Q: What does SevenNet-0 (machine-learned potential) give for PtSnV$_{2}$S$_{7}$Te in Cm, monoclinic?
A: The atomic volume is 21 Å^3/atom.

Task: estimate the DFT (PBEsol) result for CsEuS2 in R-3m.
Answer: atomic volume 29 Å^3/atom